Computed values

Within DFT (r2SCAN), MgAu(CN)$_3$ (P2$_1$/m, no. 11) is found to have a magnetic moment per atom of 0.00 μB per atom.
Within DFT (r2SCAN), Ta$_3$Ni$_4$Rh$_2$Ga$_3$ (I4/mmm, no. 139) is found to have a magnetic moment per atom of 0.00 μB per atom.
Within DFT (r2SCAN), LaRe$_3$B$_2$ (P6/mmm, no. 191) is found to have a magnetic moment per atom of 0.00 μB per atom.
Within DFT (r2SCAN), TlPt$_2$S$_3$ (P$\bar{3}$m1, no. 164) is found to have a magnetic moment per atom of 0.00 μB per atom.
KMnF3 (I4/mcm) was studied in r²SCAN+rVV10, where its magnetic moment per atom equals 0.00 μB per atom.
Sc6RuRhAl (Immm) was studied in DFT (r2SCAN), where its magnetic moment per atom equals 0.00 μB per atom.
CsK$_3$Te (Pm$\bar{3}$m, no. 221) was studied in r²SCAN+rVV10, where its magnetic moment per atom equals 0.00 μB per atom.
Within r²SCAN+rVV10, Cs$_3$Zr$_2$Cl$_9$ (R$\bar{3}$, no. 148) (remark: the magnetic order is undecided) is found to have a magnetic moment per atom of 0.07 μB per atom.
Within hybrid DFT (HSE06), MgZnS2 (Pna21) is found to have a magnetic moment per atom of 0.00 μB per atom.
Within DFT (r2SCAN), Ce$_3$SiCl$_3$ (Pm$\bar{3}$m, no. 221) is found to have a magnetic moment per atom of 0.17 μB per atom.
GaP (gallium phosphide) (I$\bar{4}$3d, no. 220) was studied in hybrid DFT (HSE06), where its magnetic moment per atom equals 0.00 μB per atom.
Within r²SCAN+U, NiTc2O6 (P42/mnm) (remark: the magnetic order is undecided) is found to have a magnetic moment per atom of 0.22 μB per atom.
Within r²SCAN+rVV10, Cs$_2$NaVS$_4$ (Fddd, no. 70) is found to have a magnetic moment per atom of 0.00 μB per atom.
Within DFT (r2SCAN), Zr$_2$ReRh (Pm$\bar{3}$m, no. 221) is found to have a magnetic moment per atom of 0.00 μB per atom.
Within r²SCAN+rVV10, Cs$_2$HfTe$_3$ (C2/c, no. 15) is found to have a magnetic moment per atom of 0.00 μB per atom.
Pd$_5$Pt$_4$Pb (Cmmm, no. 65) was studied in DFT (PBE), where its magnetic moment per atom equals 0.00 μB per atom.
Within r²SCAN+rVV10, RbNaSe (P4/nmm, no. 129) is found to have a magnetic moment per atom of 0.00 μB per atom.
Within r²SCAN+rVV10, ThRuSe3 (Pnma) is found to have a magnetic moment per atom of 0.00 μB per atom.
BaMgPoTe (I2$_1$2$_1$2$_1$, no. 24) was studied in HSEsol, where its magnetic moment per atom equals 0.00 μB per atom.
Within r²SCAN+U, FeF$_2$ (iron(II) fluoride) (C2/m, no. 12) is found to have a magnetic moment per atom of 0.27 μB per atom. Measurements on FeF2 (amorphous) find a saturation moment per atom of 1.3 μB (film, approximate; saturated at high field, below 21 K, magnetization).
Within r²SCAN+U, LiSrFeF$_6$ (P$\bar{3}$1c, no. 163) (remark: the magnetic order is undecided) is found to have a magnetic moment per atom of 0.00 μB per atom.
Within DFT (PBE), MgTi2B2N2 (R-3m) is found to have a magnetic moment per atom of 0.00 μB per atom.
Within r²SCAN+rVV10, MoBrF$_2$ (C2/m, no. 12) is found to have a magnetic moment per atom of 0.00 μB per atom.
Within DFT (r2SCAN), Rb$_2$MnS$_4$ (I4$_1$/amd, no. 141) is found to have a magnetic moment per atom of 0.00 μB per atom.
Cs$_2$NiCoO$_4$ (Cmc2$_1$, no. 36) was studied in r²SCAN+U, where its magnetic moment per atom equals 0.00 μB per atom.
Within r²SCAN+rVV10, Mn2Fe6O11 (P2) is found to have a magnetic moment per atom of 0.00 μB per atom.
Within DFT (PBE), cubic perovskite strontium hafnate is found to have a magnetic moment per atom of 0.00 μB per atom.
Within DFT (r2SCAN), BiSc$_2$ZrO$_4$ (P4/mmm, no. 123) is found to have a magnetic moment per atom of 0.00 μB per atom.
Fe2WO6 (P42/mmc) was studied in DFT (PBE), where its magnetic moment per atom equals 0.00 μB per atom.
YC$_7$I$_2$ (C2/m, no. 12) was studied in DFT (r2SCAN), where its magnetic moment per atom equals 0.00 μB per atom.
thiospinel CuFeCr$_4$S$_8$ was studied in DFT (r2SCAN), where its magnetic moment per atom equals 0.50 μB per atom. When Fe0.5Cu0.5Cr2S4 (alloy, cation-ordered spinel, F-43m) is measured, the saturation moment per atom is 0.247 μB (298 K, room temperature, not low-temperature saturation, vibrating sample magnetometer).
CuCd$_2$O$_2$Cl$_2$ (I4/mmm, no. 139) was studied in r²SCAN+rVV10, where its magnetic moment per atom equals 0.00 μB per atom.